Simulation summary

* bare Ir(111) surface, surface Ir atom (bonded to 9 Ir, and to Ti of the adsorbate; 0.1 Å above the adsorbate-free surface's top heavy atom) beside intact adsorbed TiCl4, coverage 0.98 per nm²: r²SCAN on r²SCAN+rVV10 geometries Bader charge of Ir (ground state) -0.37 e, Bader charge of Ir (with the core hole, counting its charge) -0.49 e